At the DFT-PBEsol level, a 2D sheet of gallium mononitride (remark: without LO-TO splitting) shows a highest phonon wavenumber at q = 0 (without LO–TO splitting) of 722 1/cm.
At the vdW-DF2 level, Mo2S3Se in Pm, No. 6 shows a heat of formation of -0.97 eV per atom.
According to PBE+D3(BJ), VMo2WS8 in P3m1, No. 156 (-1.5% biaxial strain parallel to (0001)) has an average volume per atom of 16.7 Å³/atom.
At the MACE-MPA-0+D3(BJ) (machine-learned potential) level, CaLiHSiO4 in P21, No. 4 shows an average volume per atom of 10.8 Å³/atom.
At the PET-MAD-S 1.6 (machine-learned potential) level, wurtzite SiGe (uniaxial strain ε = +1% along [1-100]) shows a strain energy Es of 0.797 meV atom⁻¹ and a σ_uniaxial (tensile > 0) of 1.240 GPa.
According to DFT-PBE, zinc monosulfide in P3m1, No. 156 has a calculated direct gap Eg,dir of 2.554 eV. In the lab, ZnS (sphalerite, F-43m) shows a band gap of 3.6 eV (at Γ).
At the PW91 level, MnZnS2 in Cm (+0.75% biaxial strain in the (010) plane) shows a highest spin moment of any atom of 4.322 μ_B.
According to DFT-PBE, AlGa4As5 in Cm, No. 8 has a heat of formation of -0.37 eV per atom.
According to DFT-r2SCAN, Be3HgS2Se2 in Pmm2, No. 25 (+2% biaxial strain in (010), no Poisson relaxation) has a mh* (harmonic average over directions) of 0.691 m_0, a strain energy Es of 8.337 meV atom⁻¹ and an average in-plane stress (σxx + σyy)/2 (tensile > 0) of 3.580 GPa.
According to DFT-PBE, CaK2C2O6 in R-3m, No. 166 (-1.5% biaxial strain in (0001), no Poisson relaxation) has a calculated direct gap Eg,dir of 4.408 eV.
At the PBE+D3(BJ) level, InGaS2 in P-6m2 (-3% uniaxial strain along [0001]) shows a calculated direct gap Eg,dir of 0.832 eV.
At the SevenNet-0 (machine-learned potential) level, wurtzite cadmium(II) telluride (-3% biaxial strain parallel to (0001)) shows a strain energy Es of 11.31 meV atom⁻¹ and an average in-plane stress (σxx + σyy)/2 (tensile > 0) of -1.617 GPa.
According to DFT (LDA), CuPt-ordered Ga2PAs (remark: without LO-TO splitting) has a highest phonon wavenumber at q = 0 (without LO–TO splitting) of 361 1/cm.
At the DFT-PBE level, SnTiBa2O6 in Fm-3m, No. 225 shows an average volume per atom of 13.8 Å³/atom.
At the DFT-PBE level, a 2D sheet of gallium monoselenide (ΔL/L0 = +3% along the in-plane direction orthogonal to a shortest lattice vector, other dimensions clamped) shows a CBM depth below vacuum of 4.26 eV.
At the WC level, LaLiSb2 in P4/nmm, No. 129 (remark: doubtful) shows a DOS within ~0.2 eV of EF of 0.240 states/eV per atom.
According to DFT-r2SCAN, rock-salt KCl in Fm-3m has a melting point of 956.0 K, a VRH Poisson's ratio of 0.269, an aggregate compressional wave velocity VP of 4.085 km/s, a speed of sound (shear waves, polycrystal) of 2.297 km/s and a Debye temperature (elastic) of 242.0 K. Measurements on it find a melting point of 771 °C (sylvite), a Poisson's ratio of 0.29 (rocksalt), a longitudinal speed of sound of 3.928 km/s (rock salt, single crystal, 297 K, Hill average of single-crystal elastic constants, resonance), a transverse speed of sound of 2.182 km/s (rock salt, 298 K, Hill average from single-crystal elastic constants, ultrasonic pulse) and a Debye temperature of 230 K (low-temperature value).
According to PET-MAD-S 1.6 (machine-learned potential), In2NP in P4/mmm, No. 123 has a heat of formation of 0.30 eV per atom.
At the DFT (LDA) level, HgPbTe2 in P3m1, No. 156 shows a heat of formation of -0.09 eV per atom.
At the DFT-PBE level, Zr2PbSrO6 in Pmm2, No. 25 (uniaxial strain ε = -1.2% along [010]) shows a lattice parameter a of 4.162 Å, a unit-cell edge length b of 8.249 Å, a lattice parameter c of 4.302 Å, a ρ of 6.445 g/cc, a mean nearest-neighbour (NN) spacing of 2.155 Å and a shortest bond length from Pb to its first coordination sphere of 2.519 Å.
At the DFT-PBE level, IrCo3 in Pmm2, No. 25 shows a longest center-to-vertex distance in the Co coordination polyhedron of 2.634 Å.
At the DFT (LDA) level, NaMnAs in P4/nmm (-1.2% biaxial strain in the (110) plane) shows a calculated band-gap energy of 0.21 eV.
According to Stillinger-Weber (force field), ZnHgTe2 in P3m1, No. 156 (+0.75% biaxial strain parallel to (0001)) has an average volume per atom of 31.1 Å³/atom.
According to DFT (LDA), ReMoS4 in P-6m2, No. 187 has a heat of formation of -0.94 eV per atom.
According to rev-vdW-DF2, GeBiSb3Te7 in P3m1 (+1% biaxial strain in the (0001) plane) has a lattice parameter a of 4.368 Å, a lattice parameter c of 23.48 Å, a ρ of 6.591 g/cc, a mean nearest-neighbour (NN) spacing of 3.055 Å, a shortest bond length from Sb to its first coordination sphere of 3.038 Å and a longest center-to-vertex distance in the Sb coordination polyhedron of 3.206 Å.
At the HSE06@PBE level, SnSi2Ge3 in Imm2, No. 44 shows a calculated band-gap energy of 0.82 eV.
According to DFT-r2SCAN, FePdLaGe2 in F222, No. 22 (-1.6% biaxial strain parallel to (001)) has a net magnetic moment μ of 0.00 μB per atom.
According to DFT-PBEsol, Pt4NiAl3 in P3m1 has a DOS within ~0.2 eV of EF of 0.552 states/eV per atom.
According to LDA (VWN), Ni3Nb in Pmmn, No. 59 (-1.2% biaxial strain parallel to (010)) has a calculated band-gap energy of 0.00 eV.
According to PET-OMat-S (machine-learned potential), Al2Ti4CN in P-3m1, No. 164 (pressure: 2.5 GPa) has an average volume per atom of 13.4 Å³/atom.
At the DFT-PBE level, InYN2 in R-3m, No. 166 shows a Debye temperature (elastic) of 496.0 K.
At the DFT-PBE level, a sheet of Ga2SeS (+3% biaxial strain in its plane) shows a strain energy Es of 13.13 meV atom⁻¹ and an average in-plane stress σ2D (+ tensile, − compressive) of 2.359 N/m.